Calculated properties

Ba5Sr4Mg (P4/mmm) / HISS / mean density of states in a window of roughly ±0.2 eV centred on EF: 1.002 states/eV per atom
CuIr2Nb, (100)-oriented film, about 8 Å thick ({110} on the underlying tetragonal axes), with Pd for the outermost Cu / r2SCAN / vacuum work function: 4.77 eV
Ag3Pt2, (110)-oriented film, about 9 Å thick ({210} on the underlying cubic axes) / HSE06 / mean density of states in a window of roughly ±0.2 eV centred on EF: 0.399 states/eV per atom
VIr2Co (P4/mmm), neutral Ir-on-V antisite, 32-atom cell / r2SCAN / average outward movement of the atoms coordinating the defect site: 0.014 Å / maximum displacement of a host atom from its unrelaxed position: 0.035 Å
(10-10) Co3Sc2Si surface (P63/mmc), 8.6 Å film / PBEsol+DMFT / largest local d moment surviving at long times in the paramagnet: 0.444 Bohr magnetons / maximum equal-time d-shell moment: 1.436 Bohr magnetons / quasiparticle mass enhancement: 1.413
Zn3Hg2CdS6 (P3m1), neutral sulfur-site vacancy (next to 1 Hg and 3 Zn), 48-atom cell, from the pure elements / HSE06 (remark: doubtful: it includes the strain energy of another functional's geometry) / ΔEf: 2.29 eV
BiSc8Sb5 (I-4), lead incorporated on the antimony sublattice (site 1 of 2), 1 in 10 / PBEsol / mean density of states in a window of roughly ±0.4 eV centred on EF: 0.938 states/eV per atom
CsCl-type ruthenium aluminide, yttrium incorporated on the ruthenium sublattice, 1 in 16 / PBEsol / mean density of states in a window of roughly ±0.4 eV centred on EF: 0.758 states/eV per atom
Ga3InSbAs3 (Pmm2) / HSE06 / calculated E_gap: 0.59 eV
MgAg8Sn2 (C2/m), (100) surface, 14.6 Å film / r2SCAN / average nearest-neighbor distance ⟨dNN⟩: 2.869 Å / slab thickness between the outermost nuclei: 13.70 Å / closest atom–atom distance: 2.842 Å
(100) AlAgZr surface (Cmcm), 9.3 Å film / HSE06 / vacuum work function: 3.54 eV
Mg2HgZnSe4 (Cm) / evGW0@PBEsol / calculated E_gap: 1.33 eV